First-principles data

r²SCAN with HSE06 band edges gives O vacancy in MgCd2ZnO4 in Imma (site 8i at 0.23 0.25 0.49) (remark: further charges may be stable) a trap level E<sub>t</sub> − E<sub>v</sub> (2+/+) of 1.73 eV, a trap depth E<sub>c</sub> − E<sub>t</sub> (2+/+) of 0.19 eV, a trap level E<sub>t</sub> − E<sub>v</sub> (+/0) of 1.84 eV and a trap depth E<sub>c</sub> − E<sub>t</sub> (+/0) of 0.08 eV.